Within r2SCAN+rVV10, an inhibitor layer of methoxytrimethylsilane (bound by SiMe3(OMe) + H* → SiC3H9* + CH4O) on amorphous SiO2 with 4.1 OH per nm² (1.45 nm² cell, 0.7 molecules per nm²) (remark: one patch of a glass that a learned potential made; the slab has a lower form; this layer may not form) is found to have an average Si-O bond length to the surface of 1.65 angstrom, an average total Bader charge of the largest chemisorbed fragment of a molecule of 0.89 e and a shift in the slab cell's dipole moment on inhibitor coverage, relative to the uninhibited surface (positive end towards vacuum counted as positive) of 0.07 e Å. An In atom (bonded to 6 O; 3.71 Å from the defect) at an O vacancy holding one H (charge +1; as H on metal; the missing O was bonded to 2 In and 2 Zn; nearest metals In at 2.1 Å, In at 2.3 Å, Zn at 2.5 Å, Zn at 3.1 Å and In at 3.7 Å) in amorphous InGaZnO_x (In/Ga/Zn molar ratio 2/1/2) was studied in DFT (r2SCAN) (remark: not checked against measurements; a learned potential made the glass; without the cell's charged background, about 0.2 eV higher per unit of positive charge; with the core hole its sign may differ), where its In 1s BE shift (initial state only) vs. mean In BE of the defect-free film equals 0.16 eV and its initial-state In 1s core-level binding energy shift relative to the same atom in the defect-free structure equals 0.17 eV. interstitial B at the coincidence interface of Si-terminated NiSi2(111) with Ti-terminated TiN(111) (one solute per 0.88 nm² of interface, lattice-matched at 7:12 surface cells with a 10.9° twist, mismatch strain of -2.8% and -2.8% taken up by TiN) was studied in DFT (PBEsol) (remark: not checked against measurements; an idealized interface, with no sites tried inside the TiN), where its segregation energy at the most stable site, relative to an interstitial site in bulk NiSi2 (negative = favourable) equals -3.22 eV. The ligand transfer F* + BBr3 → Br* + BFBr2, which hands Br to the added Al atom (originally bonded to 5 F) on α-AlF3(01-12) carrying one AlF3 adspecies (simulation cell with a 1.92 nm² cross-section parallel to the surface) was studied in r2SCAN+rVV10 (remark: not checked against measurements), where its E_ads before reaction (negative = bound) equals -0.74 eV, its reaction energy from the separated reactants to the separated products equals -0.34 eV, its reaction energy with products still adsorbed, relative to the separated reactants equals -1.10 eV and its energy to desorb the gaseous product equals 0.76 eV. Within hybrid DFT (HSE06), the point defect Rh_i in wurtzite gallium nitride (minimum-energy configuration at every charge state) (remark: not checked against measurements) is found to have a relaxation volume ΔV_rel of the 0 charge state of 20.0 Å^3, a strain derivative of the formation energy in charge state 0 under tensile biaxial strain in the (001) plane of -385 meV/%, a minimum ∂E_form/∂ε over orientations, uniaxial tension along [100] with lateral relaxation, charge state 0 of -154 meV/% and a strain sensitivity of the defect formation energy under [100] uniaxial tensile stress, signed maximum over orientations (q = 0) of -116 meV/%. the gas-phase reaction [Ta(NMe2)5]2 → 2 Ta(NMe2)5 was studied in ωB97M(2)//PBE0-D3(BJ) (remark: not checked against measurements; the dimer is a loose pair), where its heat of dissociation at 298 K equals 26.5 kJ mol⁻¹. the reaction Rh(Me-amd)(CO)2(g) + 2 (CH3)2NNH2(g) → Rh(s) + 2 CH3NCH2(g) + 4 HCN(g) + 2 CO(g) + 11/2 H2(g) (Me-amd: N,N'-dimethylacetamidinate) was studied in rev-vdW-DF2 (remark: this method missed its lab check, putting depositions too far uphill), where its reaction energy without zero-point or thermal corrections equals 8.62 eV, its reaction free energy ΔG(T = 200 °C, p_i = 1 bar for each gas) equals -0.10 eV, its reaction free energy ΔG(T = 300 °C, p_i = 1 bar for each gas) equals -1.57 eV and its reaction free energy ΔG(T = 400 °C, p_i = 1 bar for each gas) equals -3.05 eV. H-doped SnO2 (P42/mnm, 3.12% of O sites substituted, 1.7×10²¹ cm⁻³) (periodically doped with neutral impurities, r2SCAN cell parameters from before doping, excluding SOC) was studied in DFT (r2SCAN) (remark: not checked against measurements), where its rigid-band Fermi level above the CBM of the pristine host at the same electron density equals 1.580 eV and its DOS(E_F) of the pristine host under equivalent rigid-band electron doping equals 2.3e+21 per eV per cm³. Within HISS, an O vacancy near the interface between amorphous SiO2 and monolayer MoS2, SiO2 on top (2.7 Å from interface 1 in a-SiO2, coordinated by 2 Si) (remark: one site in one model; not converged with the cell's size; the same calculation in HSE06 missed its lab check) is found to have a CTL (+2/0) referenced to the VBM of single-layer MoS2 of 0.06 eV. Within HSE06-D3(BJ)//r2SCAN+rVV10, the reaction Zr* + 4 F* + NH3(g) → ZrF4(NH3)(g) at the added Zr atom (originally bonded to 6 F) on β-ZrF4(100) decorated with a single ZrF4 unit (simulation cell with a 1.54 nm² cross-section parallel to the surface) (remark: not checked against measurements) is found to have an overall reaction energy per removed atom of 0.63 eV. Within r2SCAN on r2SCAN+rVV10 geometries, a surface O atom (bonded to 5 Al; 2.1 Å below the adsorbate-free surface's top heavy atom; one of 3 alike) beside the adsorbed product of the step SiMe3Cl → SiMe3* + Cl* on bare alpha-Al2O3 (0001) (coverage = 0.73/nm2) (remark: the product may have lower forms) is found to have a Bader charge on O in the ground state of -1.70 e, a Bader charge of O with the core hole (hole charge included) of -0.99 e and an initial-state O 1s CLS range over like atoms (max − min) of 0.27 eV. Within a collision-limit estimate on ωB97M-V//PBE0-D3(BJ), the gas-phase reaction WCl3(NH2)3 → WCl3(NH2)2 + NH2 (remark: not checked against measurements) is found to have a log10 of an upper bound on the high-pressure rate constant in s⁻¹ at 200 °C of -2.5, a log10 of an upper bound on the high-pressure rate constant in s⁻¹ at 300 °C of 1.3 and a log10 of an upper bound on the high-pressure rate constant in s⁻¹ at 400 °C of 3.9. the gas-phase reaction SiCl2(thf) → SiCl2 + THF (thf: tetrahydrofuran) was studied in a collision-limit estimate on PBE0-D3(BJ) (remark: not checked against measurements), where its log10 of an upper bound on the high-pressure rate constant in s⁻¹ at 200 °C equals 9.9, its log10 of an upper bound on the high-pressure rate constant in s⁻¹ at 300 °C equals 11.4 and its log10 of an upper bound on the high-pressure rate constant in s⁻¹ at 400 °C equals 12.4. Within B2GP-PLYP-D3(BJ)//ωB97X-D3(BJ), gaseous Ru(CO)2 (name: dicarbonylruthenium) is found to have an E(triplet) − E(singlet) of 0.43 eV. Within LAK with a full core hole on r2SCAN geometries, an O atom (neighbours Ga at 1.85 Å (which has 4 O), Zn at 2.05 Å (5 O), In at 2.17 Å (5 O), In at 2.42 Å (5 O)) in amorphous InGaZnO4 (a-InGaZnO4) (quenched sample no. 6, free of defects, convolved with a 1 eV broadening function, energies calibrated on the observed peak of ZnO) (remark: such values missed their lab check; a learned potential made the glass) is found to have a photon energy at which the O K-edge absorption cross section first reaches 0.25 Mb of 531.91 eV, a centroid energy of the O K-edge absorption spectrum between 528 and 548 eV of 538.38 eV, a X-ray absorption peak energy E_p (O K edge, 1st of 4 peaks) of 533.4 eV, an energy position of oxygen K-edge XANES peak 2 of 4 of 535.5 eV, an E_peak (O K-edge absorption, peak 3 of 4) of 540.0 eV and a position of the 4th of 4 absorption peaks at the O K edge of 541.9 eV. A Zn atom (bonded to 4 O at 1.92 to 2.27 Å) in amorphous InGaZnO_x (In/Ga/Zn molar ratio 1/3/6) (defect-free quenched configuration #1) was studied in r2SCAN with semicore states (remark: such values missed their lab check; a learned potential made the glass), where its zinc-67 quadrupolar coupling C_Q equals 35.7 MHz.